DFT results

Ba6Pd2O [C2/c]; r2SCAN; density 4.32 g/cm³
AlMo₄Se₈ [F-43m]; r2SCAN; density 6.43 g/cm³
NpCr₂Si₂ [I4/mmm]; r2SCAN; density 7.77 g/cm³
tetragonal Ca₃Mn₂Ge₃O₁₂ garnet; r²SCAN+U; density 4.53 g/cm³ [lab value: Ca3Mn2Ge3O12 (garnet, Ia-3d): density 4.54 g/cm³ (X-ray density)]
MgPt₂Zn₂ [P4/mbm]; r2SCAN; density 11.8 g/cm³
Pb₃ZrF₁₀ [Cmcm]; r2SCAN; density 7.42 g/cm³
LaCuSn3 [Cmmm]; r2SCAN; density 7.31 g/cm³
Ba₂AgAu₃In₄ [P-4m2]; r2SCAN; density 9.01 g/cm³